When Hf(NMe2)4 adsorbed on fluorinated wurtzite ZnO(10-10), with 11.9 F per nm² (intact molecule, surface coverage 0.50 nm^-2) is calculated with r²SCAN+rVV10 (remark: the surface is metastable, as it has a lower form; a bond of the surface opens), the shortest bond from adsorbate Hf to surface F is 2.16 Å, the shortest bond from adsorbate N to surface Zn is 1.94 Å, the largest change in Hf-N bond length on adsorption is 0.241 Å and the largest change in C-N bond length on adsorption is 0.036 Å.

When HfCl₄ adsorbate on an AlN(101̄0) slab whose top Al each carry one F and whose top N each carry one H (intact molecule, surface coverage 1.08 nm^-2) is calculated with r²SCAN+rVV10, the shortest bond from adsorbate Hf to surface F is 2.31 Å, the shortest hydrogen bond (N-H···Cl, from the surface's H to the acceptor) is 2.41 Å and the largest change in Hf-Cl bond length on adsorption is 0.125 Å.

When HfCp(NMe2)3 adsorbed on fluorinated monoclinic HfO2(001), with 7.6 bridging F per nm² (intact molecule, surface coverage 0.95 nm^-2) is calculated with r²SCAN+rVV10 (remark: one of several forms of this termination; the surface is metastable, as it has a lower form), the shortest bond from adsorbate Hf to surface F is 2.40 Å, the shortest bond from adsorbate N to surface Hf is 2.23 Å, the shortest bond from adsorbate Hf to surface O is 2.24 Å, the largest change in Hf-N bond length on adsorption is 0.364 Å, the largest change in Hf-C bond length on adsorption is 0.092 Å and the largest change in C-N bond length on adsorption is 0.046 Å.

When HfCl4 adsorbed on fluorinated α-Al2O3(1-102), with 8.2 terminal F and 8.2 bridging F per nm² (coverage 0.82 per nm², intact) is calculated with r²SCAN+rVV10 (remark: partly dissociated, with a bond stretched by over 18%; the surface is metastable, as it has a lower form; at best metastable, as a reacted form is lower in r2SCAN+rVV10; a bond of the surface opens), the shortest bond from adsorbate Hf to surface F is 2.19 Å, the shortest bond from adsorbate Cl to surface Al is 2.15 Å and the largest change in Hf-Cl bond length on adsorption is 0.529 Å.